ferroelectric o-phase (Pca21) Hf0.5Zr0.5O2 (001) layer between two grounded Au (111) contacts, 8 cation planes thick, ordered alloy, fcc Au strained to fit the film, abrupt single-domain model, polarization counted from cubic fluorite, polarized from bottom to top, with one O moved from the film's outermost layer into the electrode at the top interface, one per 79 Å², neutral cell, planes counted from the interface that the polarization points away from / r2SCAN+rVV10 (remark: not checked against measurements; an electrode reconstructed; the defect may be spread over several sites) / avg. cation Bader charge, cation plane no. 1 2.61 e / avg. cation Bader charge, cation plane no. 2 2.67 e / avg. cation Bader charge, cation plane no. 3 2.68 e / avg. cation Bader charge, cation plane no. 4 2.68 e / avg. cation Bader charge, cation plane no. 5 2.68 e / avg. cation Bader charge, cation plane no. 6 2.68 e
tetragonal PbZr0.5Ti0.5O3(001) thin film (space group P4mm) with gold (001) top and bottom electrodes shorted together, 17 cation planes thick, ending in (Zr,Ti)O2, ordered alloy, fcc Au strained to fit the film, abrupt single-domain model, planes counted from the interface that the polarization points away from / r2SCAN+rVV10 (remark: not checked against measurements) / avg. cation Bader charge, cation plane no. 1 2.41 e / avg. cation Bader charge, cation plane no. 2 1.42 e / avg. cation Bader charge, cation plane no. 3 2.47 e / avg. cation Bader charge, cation plane no. 4 1.40 e / avg. cation Bader charge, cation plane no. 5 2.47 e / avg. cation Bader charge, cation plane no. 6 1.40 e
ferroelectric Pca2_1 ZrO2(001) film sandwiched between Ti-terminated TiN(111) electrodes under short-circuit conditions, 8 cation planes thick, rock-salt TiN strained to fit the film, abrupt single-domain model, polarization counted from cubic fluorite, with 1/2 O removed and 1/2 F added for each outermost cation at its top interface, polarized away from the top interface, planes counted from the interface that the polarization points away from / r2SCAN+rVV10 (remark: not checked against measurements) / avg. cation Bader charge, cation plane no. 1 2.13 e / avg. cation Bader charge, cation plane no. 2 2.67 e / avg. cation Bader charge, cation plane no. 3 2.68 e / avg. cation Bader charge, cation plane no. 4 2.68 e / avg. cation Bader charge, cation plane no. 5 2.68 e / avg. cation Bader charge, cation plane no. 6 2.67 e
shorted Ir(110)/t-ZrO2(100) (P42/nmc)/Ir(110) capacitor, 8 cation planes thick, clamped to the polar phase's lattice, pseudocubic indices, fourfold axis in the plane along the polar phase's long axis, fcc Ir strained to fit the film, abrupt single-domain model, planes counted from an interface, mean of both sides / r2SCAN+rVV10 (remark: not checked against measurements) / avg. cation Bader charge, cation plane no. 1 2.53 e / avg. cation Bader charge, cation plane no. 2 2.68 e / avg. cation Bader charge, cation plane no. 3 2.68 e / avg. cation Bader charge, cation plane no. 4 2.68 e
ferroelectric o-phase (Pca21) Hf0.5Zr0.5O2 (001) layer between two grounded Mo (110) contacts, 8 cation planes thick, ordered alloy, bcc Mo strained to fit the film, abrupt single-domain model, polarization counted from cubic fluorite, polarized from bottom to top, with one added O atom in the top electrode, one per 79 Å², neutral cell, planes counted from the interface that the polarization points away from / r2SCAN+rVV10 (remark: not checked against measurements) / avg. cation Bader charge, cation plane no. 1 2.45 e / avg. cation Bader charge, cation plane no. 2 2.67 e / avg. cation Bader charge, cation plane no. 3 2.67 e / avg. cation Bader charge, cation plane no. 4 2.67 e / avg. cation Bader charge, cation plane no. 5 2.67 e / avg. cation Bader charge, cation plane no. 6 2.67 e